Simulation summary

ScHfC₂ (P4/nmm) / DFT-r2SCAN / elastic shear modulus 126 GPa / modulus of elasticity in tension 313 GPa